Q: What does transition-state theory on HSE06-D3(BJ)//r2SCAN+rVV10 give for the reaction In(CH3)3(g) + H* → In(CH3)2* + CH4(g) (exchange with a surface group; the molecule's C atom bonds to the surface group's H atom, and the rest of the molecule stays on the surface) at a surface N atom on H-covered (000-1) surface of InN (0.75 ML H coverage, 1.30 nm² surface cell) (remark: not checked against measurements)?
A: The log10 of the rate of crossing the barrier in s⁻¹ (from the gas at 1 Torr, per free site, 550 °C) is 3.4, the log10 of the rate of crossing the barrier in s⁻¹ (from the gas at 1 Torr, per free site, 700 °C) is 3.0, the log10 of the rate constant of crossing the barrier in s⁻¹ (from the adsorbed state, 400 °C) is 3.1, the log10 of the rate constant of crossing the barrier in s⁻¹ (from the adsorbed state, 550 °C) is 5.1 and the log10 of the rate constant of crossing the barrier in s⁻¹ (from the adsorbed state, 700 °C) is 6.5.

Task: estimate the transition-state theory on ωB97M-V//r2SCAN+rVV10 with a CCSD(T) cluster correction result for the reaction Ga(CH3)3(g) + H* → Ga(CH3)2* + CH4(g) (exchange with a surface group; the two bonds swap partners) at a surface Ge atom on H-terminated Ge(110) (periodic surface cell, 1.36 nm²) (remark: not checked against measurements).
Answer: log10 of the rate of crossing the barrier in s⁻¹ (from the gas at 1 Torr, per free site, 300 °C) -8.3, log10 of the rate of crossing the barrier in s⁻¹ (from the gas at 1 Torr, per free site, 400 °C) -7.0, log10 of the rate of crossing the barrier in s⁻¹ (from the gas at 1 Torr, per free site, 500 °C) -6.1, log10 of the rate constant of crossing the barrier in s⁻¹ (from the adsorbed state, 300 °C) 0.4, log10 of the rate constant of crossing the barrier in s⁻¹ (from the adsorbed state, 400 °C) 2.1 and log10 of the rate constant of crossing the barrier in s⁻¹ (from the adsorbed state, 500 °C) 3.4

Q: What does transition-state theory on rev-vdW-DF2//r2SCAN+rVV10 give for the reaction H2 → H* + H* (dissociative adsorption) on bare monoclinic WO3(001) (1.08 nm² cell) (remark: r2SCAN+rVV10 missed its lab check on barriers)?
A: The log10 of the rate of crossing the barrier in s⁻¹ (from the gas at 1 Torr, per free site, 100 °C) is -9.3, the log10 of the rate of crossing the barrier in s⁻¹ (from the gas at 1 Torr, per free site, 200 °C) is -6.7, the log10 of the rate of crossing the barrier in s⁻¹ (from the gas at 1 Torr, per free site, 300 °C) is -5.0 and the log10 of the rate of crossing the barrier in s⁻¹ (from the gas at 1 Torr, per free site, 400 °C) is -3.8.

Q: What does transition-state theory on r2SCAN+rVV10 give for the ligand transfer F* + TiCl4 → Cl* + TiFCl3, which hands Cl to a top Hf atom (originally bonded to 6 F; already with 2 Cl in place of as many F) on (100) HfF4 (1.52 nm^2 surface supercell) (remark: this method missed its lab check on barriers; a higher saddle may lie on the way; other bonds change too; the barrier may be largely the molecule's release from another site; the products lie above the transition state; the saddle may be that of another motion)?
A: The log10 of the rate of crossing the barrier in s⁻¹ (from the gas at 1 Torr, per free site, 150 °C) is 2.2, the log10 of the rate of crossing the barrier in s⁻¹ (from the gas at 1 Torr, per free site, 250 °C) is 1.7, the log10 of the rate of crossing the barrier in s⁻¹ (from the gas at 1 Torr, per free site, 350 °C) is 1.4, the log10 of the rate constant of crossing the barrier in s⁻¹ (from the adsorbed state, 150 °C) is 4.2, the log10 of the rate constant of crossing the barrier in s⁻¹ (from the adsorbed state, 250 °C) is 5.8 and the log10 of the rate constant of crossing the barrier in s⁻¹ (from the adsorbed state, 350 °C) is 6.9.